DFT results

formula  space group  system  functional  calculated band gap [eV]
Hg₃Mg₃Se₅S  Cm  (001)-plane biaxial strain: +1.5%, cell clamped out of plane  HSE06@PBE  1.0